Crystal, Case, Method, Remark, Energy relative to the polar Pca21 phase [meV per formula unit]
non-polar Pbcn phase of Hf0.5Zr0.5O2, "stress-free, one quasi-random Hf16Zr16O64 cell", r2SCAN+rVV10, not checked against measurements, 88.3
antipolar o-ZrO2 (Pbca) with 9.38% Ca cation substitution compensated by 4.69% vacancies on the O sublattice, "stress-free, one quasi-random Zr29Ca3O61 cell", HSE06 on r2SCAN+rVV10 geometries, not checked against measurements; the polar phase is strongly distorted, -21.8
"antipolar orthorhombic (Pbca) HfO2 with Y on 12.5% of the cation sites and compensating vacancies on 3.12% of the O sites, with the dopants filling adjacent cation planes in turn, normal to the polar phase's a axis", "stress-free, Hf28Y4O62 cell", HSE06 on r2SCAN+rVV10 geometries, not checked against measurements, -5.2
antipolar orthorhombic (Pbca) HfO2 with V on 12.5% of the cation sites and N on 6.25% of the anion sites, "stress-free, one quasi-random Hf28V4O60N4 cell", r2SCAN, not checked against measurements, 28.4
"Hf0.5Zr0.5O2 + 12.5 at.% Ti (cation basis), orthorhombic Pbca, antipolar", "stress-free, one quasi-random Hf14Zr14Ti4O64 cell", r2SCAN, not checked against measurements, -4.7
antipolar o-HfO2 (Pbca) with 12.5% Dy cation substitution compensated by 3.12% vacancies on the O sublattice, "stress-free, one quasi-random Hf28Dy4O62 cell", HSE06 on r2SCAN+rVV10 geometries, not checked against measurements, -0.9
P21/c HfO2 with 18.8% of the cations replaced by Sn, "stress-free, one quasi-random Hf26Sn6O64 cell", r2SCAN+rVV10, not checked against measurements, -31.0
"HfO2 + 9.38 at.% Ce (cation basis), orthorhombic Pbca, antipolar", "stress-free, one quasi-random Hf29Ce3O64 cell", HSE06 on r2SCAN+rVV10 geometries, not checked against measurements, -7.2
P42/nmc-phase ZrO2 whose cation sites are 3.12% Y and whose anion sites are 1.56% F, "stress-free, one quasi-random Zr31YO63F cell", r2SCAN+rVV10, this method missed its lab check, 27.9
antipolar o-Hf0.5Zr0.5O2 (Pbca) with 6.25% Cr cation substitution compensated by 1.56% vacancies on the O sublattice, "stress-free, one quasi-random Hf15Zr15Cr2O63 cell", r2SCAN, not checked against measurements, -5.5
"antipolar orthorhombic (Pbca) Hf0.5Zr0.5O2 with Y on 6.25% of the cation sites, compensating vacancies on 1.56% of the O sites and uncompensated vacancies on 3.12% of the O sites", "stress-free, one quasi-random Hf15Zr15Y2O61 cell", r2SCAN, not checked against measurements, -9.0
"P21/c monoclinic HfO2 doped with Ce on 6.25% of cation sites, dopants filling adjacent cation planes in turn, planes normal to b of the polar phase", "stress-free, Hf30Ce2O64 cell", r2SCAN, not checked against measurements, -46.2
"monoclinic HfO2 (P21/c) with 3.12% of its metal sites occupied by Si and 1.56% of its O sites empty, the vacancies being uncompensated", "stress-free, one quasi-random Hf31SiO63 cell", LDA, not checked against measurements, -39.5
monoclinic (P21/c) Hf0.5Zr0.5O2 with Pb on 9.38% of the cation sites and compensating vacancies on 4.69% of the O sites, "stress-free, one quasi-random Zr15Hf14Pb3O61 cell", HSE06 on r2SCAN+rVV10 geometries, not checked against measurements, -26.4
P21/c HfO2 with 75% of the cations replaced by Zr, "stress-free, one quasi-random Zr24Hf8O64 cell", LDA, not checked against measurements, -41.7
"monoclinic HfO2 (P21/c) missing 4.69% of its O atoms, with the resulting vacancies uncompensated", "stress-free, Hf32O61 cell", r2SCAN+rVV10, not checked against measurements, -32.9
"tetragonal (P42/nmc) HfO2 with La on 3.12% of the cation sites, Gd on 3.12% of the cation sites and compensating vacancies on 1.56% of the O sites", "stress-free, one quasi-random Hf30LaGdO63 cell", r2SCAN+rVV10, "this method missed its lab check; the tetragonal cell is distorted, and is tetragonal only on average", 21.0
"HfO2:Y,Gd (antipolar Pbca, Y = 3.12% of cations, Gd = 3.12% of cations, compensating V_O = 1.56% of O sites)", "stress-free, one quasi-random Hf30YGdO63 cell", PBEsol, not checked against measurements, -11.7
"Y,Ga-codoped t-Hf0.5Zr0.5O2 (P42/nmc) with 3.12% Y and 3.12% Ga on the cation sublattice and 1.56% of O sites vacant for charge compensation", "stress-free, one quasi-random Hf15Zr15YGaO63 cell", PBEsol, the same calculation in r2SCAN+rVV10 missed its lab check, 13.2
antipolar orthorhombic (Pbca) ZrO2 with Sc on 12.5% of the cation sites and compensating vacancies on 3.12% of the O sites, "stress-free, one quasi-random Zr28Sc4O62 cell", PBEsol, not checked against measurements; the polar phase is strongly distorted, 0.6
"La,Al-codoped t-Hf0.5Zr0.5O2 (P42/nmc) with 3.12% La and 3.12% Al on the cation sublattice and 1.56% of O sites vacant for charge compensation", "stress-free, one quasi-random Hf15Zr15LaAlO63 cell", r2SCAN, "the same calculation in r2SCAN+rVV10 missed its lab check; the tetragonal cell is distorted, and is tetragonal only on average", 6.5
"Hf0.5Zr0.5O2:Al,Ce (antipolar Pbca, Al = 12.5% of cations, Ce = 6.25% of cations, compensating V_O = 3.12% of O sites)", "stress-free, one quasi-random Hf13Zr13Al4Ce2O62 cell", r2SCAN+rVV10, not checked against measurements, 1.1
"La,Y-codoped t-Hf0.5Zr0.5O2 (P42/nmc) with 3.12% La and 3.12% Y on the cation sublattice and 1.56% of O sites vacant for charge compensation", "stress-free, one quasi-random Hf15Zr15LaYO63 cell", r2SCAN+rVV10, "this method missed its lab check; the tetragonal cell is distorted, and is tetragonal only on average", 20.6
"Hf0.5Zr0.5O2:La,Ge (antipolar Pbca, La = 6.25% of cations, Ge = 3.12% of cations, compensating V_O = 1.56% of O sites)", "stress-free, one quasi-random Zr15Hf14La2GeO63 cell", LDA, not checked against measurements, -14.3
P42/nmc-phase Hf0.5Zr0.5O2 whose cation sites are 6.25% Sc and whose anion sites are 3.12% F, "stress-free, one quasi-random Hf15Zr15Sc2O62F2 cell", r2SCAN, the same calculation in r2SCAN+rVV10 missed its lab check, 58.7
"ZrO2:Al,Y (antipolar Pbca, Al = 6.25% of cations, Y = 6.25% of cations, compensating V_O = 3.12% of O sites)", "stress-free, one quasi-random Zr28Al2Y2O62 cell", r2SCAN, not checked against measurements; a more distorted form of the stress-free polar phase is lower, -13.2
nonpolar orthorhombic Pbcn polymorph of Hf0.5Zr0.5O2 at cation fractions of 12.5% Lu and 12.5% Ta, "stress-free, one quasi-random Hf12Zr12Lu4Ta4O64 cell", HSE06 on r2SCAN+rVV10 geometries, not checked against measurements, -7.4
"tetragonal P42/nmc HfO2 with La and W substituting 6.25% and 3.12% of the cations, respectively", "stress-free, one quasi-random Hf29La2WO64 cell", r2SCAN, "the same calculation in r2SCAN+rVV10 missed its lab check; the tetragonal cell is distorted, and is tetragonal only on average", 37.4
"tetragonal P42/nmc ZrO2 with Y and Mo substituting 12.5% and 6.25% of the cations, respectively", "stress-free, one quasi-random Zr26Y4Mo2O64 cell", r2SCAN, the same calculation in r2SCAN+rVV10 missed its lab check, -26.1
"Hf0.5Zr0.5O2 + 6.25 at.% Lu + 6.25 at.% Ta (cation basis), orthorhombic Pbca, antipolar", "stress-free, one quasi-random Hf14Zr14Lu2Ta2O64 cell", HSE06 on r2SCAN+rVV10 geometries, not checked against measurements, -10.5
"ZrO2 with the monoclinic P21/c structure, Sb acceptors on 12.5% of the cation sublattice, O-site vacancies (3.12%) providing charge compensation", "stress-free, one quasi-random Zr28Sb4O62 cell", r2SCAN, not checked against measurements, -29.6
tetragonal ZrO2 in P42/nmc with non-compensating O vacancies at 3.12% of the O sites, "stress-free, Zr32O62 cell", HSE06 on r2SCAN+rVV10 geometries, the same calculation in r2SCAN+rVV10 missed its lab check, 23.3